DFT results

HISS+SOC predicts that In₂Te (space group #166) has a mean atomic volume of 31.6 Å³/atom.